First-principles data

Within r2SCAN meta-GGA, Ti3MoSi2 (P-3m1) (on the lattice of Ti3MoAl2) is found to have an e-ph resistivity at room temperature (I ∥ ab) of 99.52 μΩ cm, a phonon-limited resistivity along the c axis at room temperature of 60.06 μΩ cm, a dimensionless electron–phonon coupling λel-ph of 0.735 and an electron MFP at room temperature of 1.916 nm.

TiRu4 (I4/m) was studied in r2SCAN meta-GGA, where its e-ph resistivity at room temperature (I ∥ ab) equals 45.53 μΩ cm, its phonon-limited resistivity along the c axis at room temperature equals 37.34 μΩ cm, its dimensionless electron–phonon coupling λel-ph equals 1.189 and its electron MFP at room temperature equals 2.092 nm.

Mo4Ti2Nb3 (P-3m1) was studied in r2SCAN meta-GGA, where its e-ph resistivity at room temperature (I ∥ ab) equals 30.47 μΩ cm, its phonon-limited resistivity along the c axis at room temperature equals 32.22 μΩ cm, its dimensionless electron–phonon coupling λel-ph equals 0.673 and its electron MFP at room temperature equals 3.233 nm.

Within r2SCAN meta-GGA, Sc4N2SbTe (P-6m2) is found to have an e-ph resistivity at room temperature (I ∥ ab) of 59.69 μΩ cm, a dimensionless electron–phonon coupling λel-ph of 1.272 and an electron MFP at room temperature of 2.009 nm.